DFT results

normal spinel magnesium gallium oxide, +2% biaxial strain in the (001) plane, other dimensions held / GFN1-xTB (tight binding) / energy relative to the unstrained cell 5.726 meV/atom / mean in-plane stress, positive in tension 3.965 GPa
rhombohedral ZnSnO3 (zinc tin trioxide) (R3c), +1.5% uniaxial strain along [0001], other dimensions held / PBE / energy relative to the unstrained cell 1.668 meV/atom / uniaxial stress, positive in tension 3.421 GPa
orthorhombic GeNi3Si2 (Pmm2), -1% biaxial strain in the (001) plane / MACE-MPA-0 (machine-learned potential) / energy relative to the unstrained cell 2.046 meV/atom / mean in-plane stress, positive in tension -2.748 GPa
tetragonal barium titanium oxide, -1.2% biaxial strain in the (001) plane / rigid-ion Morse (force field) (remark: doubtful) / energy relative to the unstrained cell 2.505 meV/atom / mean in-plane stress, positive in tension -2.639 GPa
tetragonal ordered Sn0.5Ge0.25Si0.25 (P-4m2), -1% biaxial strain in the (001) plane / PBE+D3(BJ) / energy relative to the unstrained cell 1.558 meV/atom / mean in-plane stress, positive in tension -0.913 GPa
tetragonal AlCo2Ni (I4/mmm), +2.25% shear strain between [100] and [001] / PET-OMat-S (machine-learned potential) / energy relative to the unstrained cell 2.200 meV/atom / shear stress 2.752 GPa
orthorhombic AlCsSeTe (Fmmm), +1.5% uniaxial strain along [010] / PBE / energy relative to the unstrained cell 0.356 meV/atom / uniaxial stress, positive in tension 0.227 GPa
monoclinic Ge2NiPt3Si2 (Pm), +1.2% uniaxial strain along [010] / SevenNet-0 (machine-learned potential) / energy relative to the unstrained cell 0.202 meV/atom / uniaxial stress, positive in tension 0.355 GPa
tetragonal SiO2 (silicon dioxide) (I-4m2), +1.5% biaxial strain in the (100) plane, other dimensions held / Vashishta (force field) / energy relative to the unstrained cell 1.736 meV/atom / mean in-plane stress, positive in tension 0.879 GPa
zincblende boron monophosphide (F-43m), +2.4% biaxial strain in the (110) plane, other dimensions held / LDA / energy relative to the unstrained cell 17.08 meV/atom / mean in-plane stress, positive in tension 10.31 GPa
tetragonal ordered CsCl0.5Br0.5 (P4/mmm), +2.4% biaxial strain in the (001) plane / PBE+D3(BJ) / energy relative to the unstrained cell 4.425 meV/atom / mean in-plane stress, positive in tension 0.811 GPa
trigonal C2HfN2Ta3 (P3m1), -2.4% uniaxial strain along [0001] / SevenNet-l3i5 (machine-learned potential) / energy relative to the unstrained cell 7.214 meV/atom / uniaxial stress, positive in tension -8.005 GPa
HgZnSeTe (R3m), -1.2% biaxial strain in the (0001) plane / PET-OMAD-S+D3(BJ) (machine-learned potential) / energy relative to the unstrained cell 2.220 meV/atom / mean in-plane stress, positive in tension -1.110 GPa
MgCd7Se3Te5 (Cm), +0.5% uniaxial strain along [010] / PET-OMAD-S (machine-learned potential) / energy relative to the unstrained cell 0.095 meV/atom / uniaxial stress, positive in tension 0.188 GPa
tetragonal ordered Ba0.5Sr0.5HfO3 (P4/mmm), -2% biaxial strain in the (001) plane / PBE / energy relative to the unstrained cell 14.73 meV/atom / mean in-plane stress, positive in tension -8.282 GPa
h-tungstic oxide (P6/mmm), -1% biaxial strain in the (10-10) plane / SevenNet-0 (machine-learned potential) / energy relative to the unstrained cell 4.410 meV/atom / mean in-plane stress, positive in tension -4.591 GPa